According to PBEsol, cubic HfZrOsCo in F-43m has a net moment of 0.24 μB per atom.

According to r²SCAN, tetragonal CrRh$_2$Pb in I4/mmm ((001) biaxial strain, ε = +2%) has a density of states within about 0.4 eV of the Fermi level of 0.619 states/eV per atom, a largest spin moment on one atom of 3.451 μB, an energy relative to the unstrained cell of 6.791 meV/atom and a mean in-plane stress, positive in tension of 3.287 GPa.

According to HSE06, ScPd6Bi in P4/mmm (remark: doubtful: it includes the strain energy of another functional's geometry) has an energy of formation of -0.73 eV per atom.

At the r²SCAN level, trigonal V$_3$NbAl$_2$N$_2$ in P3m1 ((11-20) biaxial strain, ε = +1.5%) shows a density of states within about 0.2 eV of the Fermi level of 0.576 states/eV per atom, an energy relative to the unstrained cell of 6.563 meV/atom and a mean in-plane stress, positive in tension of 5.809 GPa.